Calculated properties

Task: estimate the r2SCAN+rVV10 result for Pnma PtSi(101) on C2/m NbAs2(20-1).
Answer: work of separation 2.08 J/m², shortest distance across 2.34 Å and contact potential 0.09 eV

Task: estimate the r2SCAN+rVV10 with HSE06 band edges result for the 1L-SnSe2/RuAl (110) interface (remark: the sheet didn't stay whole; this method failed a lab check: a barrier's change between two contacts, against spectra).
Answer: electron barrier 0.358 eV and hole barrier 1.077 eV